Calculated properties

Bi24V2O41 in P222
functional: GGA-PBEsol
calculated band gap with spin-orbit coupling: 1.42 eV